Calculated properties

## amorphous Ti0.5Ta0.3Zr0.2O2.15
r2SCAN+rVV10 results
remark: a learned potential made the glass
harmonic vibrational heat capacity per unit mass at 500 K: 0.528 kJ/(kg K)
harmonic vibrational heat capacity per unit mass at 600 K: 0.547 kJ/(kg K)

## amorphous Sb0.46Se0.54
r2SCAN+rVV10 results
remark: a learned potential made the glass
harmonic vibrational heat capacity per unit mass at 100 K: 0.197 kJ/(kg K)
harmonic vibrational heat capacity per unit mass at 150 K: 0.224 kJ/(kg K)
harmonic vibrational heat capacity per unit mass at 200 K: 0.236 kJ/(kg K)
harmonic vibrational heat capacity per unit mass at 250 K: 0.241 kJ/(kg K)
harmonic vibrational heat capacity per unit mass at 300 K: 0.245 kJ/(kg K)
harmonic vibrational heat capacity per unit mass at 400 K: 0.248 kJ/(kg K)

## amorphous Si0.59Na0.33B0.08O1.465
r2SCAN+rVV10 results
remark: a learned potential made the glass
harmonic vibrational heat capacity per unit mass at 500 K: 1.02 kJ/(kg K)
harmonic vibrational heat capacity per unit mass at 600 K: 1.08 kJ/(kg K)

## amorphous SiBOxNy (Si:B = 94:6, O:N = 65:35)
r2SCAN+rVV10 results
remark: a learned potential made the glass; the cells have voids
harmonic vibrational heat capacity per unit mass at 100 K: 0.220 kJ/(kg K)
harmonic vibrational heat capacity per unit mass at 150 K: 0.372 kJ/(kg K)
harmonic vibrational heat capacity per unit mass at 200 K: 0.507 kJ/(kg K)
harmonic vibrational heat capacity per unit mass at 250 K: 0.623 kJ/(kg K)
harmonic vibrational heat capacity per unit mass at 300 K: 0.722 kJ/(kg K)
harmonic vibrational heat capacity per unit mass at 400 K: 0.873 kJ/(kg K)